Computed values

r2SCAN+rVV10 gives a film of Fe(110) on α-cristobalite-structured SiO₂(001) an interfacial distance of 1.63 Å.
r2SCAN+rVV10 predicts that a film of Al(111) on GaN(112̄0) has an interfacial distance of 2.15 Å.
r2SCAN+rVV10 predicts that a film of Pb(001) on CaMoO₄(001) has an interfacial distance of 2.98 Å.
r2SCAN+rVV10 gives a film of Nb(110) on Mo₂C(101) an interfacial distance of 1.25 Å.
r2SCAN+rVV10 gives a film of Cu(111) on BiOCl(001) an interfacial distance of 2.70 Å.
r2SCAN+rVV10 predicts that a film of Re(0001) on AlN(101̄0) has an interfacial distance of 2.19 Å.
r2SCAN+rVV10 predicts that a film of Pt(111) on TiSi-ended Ti₅Si₃(101̄1) has an interfacial distance of -1.06 Å.
r2SCAN+rVV10 predicts that a film of Ag(001) on ZnTiO₃(101̄4) has an interfacial distance of 1.79 Å.
r2SCAN+rVV10 gives a film of Au(001) on CaF₂(110) an interfacial distance of 2.74 Å.
r2SCAN+rVV10 predicts that a film of Ag(111) on BaSO₄(100) has an interfacial distance of 1.76 Å.
r2SCAN+rVV10 gives a film of TiAl(101) on IrO₂(101) an interfacial distance of 1.01 Å.
r2SCAN+rVV10 predicts that a film of Ni(111) on BaO(001) has an interfacial distance of 2.48 Å.
r2SCAN+rVV10 predicts that a film of Ti(0001) on HfSiO₄(100) has an interfacial distance of 1.63 Å.
r2SCAN+rVV10 predicts that a film of Au(111) on Li₂SiO₃(100) has an interfacial distance of 2.61 Å.
r2SCAN+rVV10 gives a film of Ni(111) on V₂O₅(001) an interfacial distance of 1.23 Å.
r2SCAN+rVV10 predicts that a film of Os(0001) on V-ended V₂AlC(0001) has an interfacial distance of 2.18 Å.
r2SCAN+rVV10 gives a film of CoAl(110) on TiO2-ended SrTiO₃(001) an interfacial distance of 1.88 Å.
r2SCAN+rVV10 predicts that a film of Ag(111) on bixbyite-structured In₂O₃(110) has an interfacial distance of 2.20 Å.
r2SCAN+rVV10 predicts that a film of Rh(111) on Sn-ended CaSnO₃(010) has an interfacial distance of 1.84 Å.
r2SCAN+rVV10 gives a film of Au(111) on Hf-ended SrHfO₃(101) an interfacial distance of 2.31 Å.
r2SCAN+rVV10 predicts that a film of Cu₃Au(111) on BaF₂(110) has an interfacial distance of 2.61 Å.
r2SCAN+rVV10 predicts that a film of Pt(001) on α-silicon nitride-structured Si₃N₄(101̄0) has an interfacial distance of 1.75 Å.
r2SCAN+rVV10 predicts that a film of Li(110) on MgSiN₂(100) has an interfacial distance of 1.56 Å.
r2SCAN+rVV10 gives Ru(0001) on YAlO3(010) (orthorhombic perovskite structure) an interfacial distance of 2.02 Å.